{"compound": "BaGe", "space_group": "Cmcm", "method": "PBE", "DOS within ~0.2 eV of EF [states/eV per atom]": 0.337, "average Fermi velocity [10⁵ m/s]": 3.610}
{"compound": "TiVN2", "space_group": "Pmm2", "system": "+2% biaxial strain in the (010) plane, other dimensions held", "method": "LDA", "DOS within ~0.2 eV of EF [states/eV per atom]": 0.796, "average Fermi velocity [10⁵ m/s]": 2.108, "E_strained − E_unstrained [meV atom⁻¹]": 17.79, "avg. in-plane stress (+ = tension) [GPa]": 15.92}
{"compound": "FeCoNi6", "space_group": "P4/mmm", "method": "PBE", "DOS within ~0.2 eV of EF [states/eV per atom]": 1.256, "spin polarization P close to the Fermi level [%]": -75.60, "largest local spin magnetic moment μ_spin [Bohr magnetons]": 2.817}
{"compound": "niobium disulfide (NbS2)", "system": "2D sheet", "method": "WC", "DOS within ~0.2 eV of EF [states/eV per atom]": 0.929}
{"compound": "MgZnGeSb2", "space_group": "P-6m2", "method": "LDA", "DOS within ~0.2 eV of EF [states/eV per atom]": 0.378}
{"compound": "ZrSi3C2Ge2", "space_group": "Cmm2", "system": "external pressure of 5 GPa", "method": "PBEsol", "DOS within ~0.2 eV of EF [states/eV per atom]": 0.241}
{"compound": "MoPbS4", "space_group": "Cmmm", "method": "AM05", "DOS within ~0.2 eV of EF [states/eV per atom]": 0.523}
{"compound": "NbNiSi", "space_group": "F-43m", "system": "-0.75% biaxial strain parallel to (111)", "method": "LDA", "DOS within ~0.2 eV of EF [states/eV per atom]": 0.890, "average Fermi velocity [10⁵ m/s]": 3.246, "E_strained − E_unstrained [meV atom⁻¹]": 1.737, "avg. in-plane stress (+ = tension) [GPa]": -2.468}
{"compound": "RuSn2", "space_group": "I4/mcm", "system": "at 20 GPa", "method": "PBE", "DOS within ~0.2 eV of EF [states/eV per atom]": 0.560}
{"compound": "TiPtSiP", "space_group": "P4/nmm", "method": "optB88-vdW", "DOS within ~0.2 eV of EF [states/eV per atom]": 0.475}
{"compound": "Ag6CSe", "space_group": "P-6m2", "system": "at 12 GPa", "method": "SCAN", "DOS within ~0.2 eV of EF [states/eV per atom]": 0.236}
{"compound": "silver oxide (Ag2O)", "space_group": "P-3m1", "system": "lattice fixed to that of Ti2O", "method": "r2SCAN", "DOS within ~0.2 eV of EF [states/eV per atom]": 0.538, "average Fermi velocity [10⁵ m/s]": 4.407}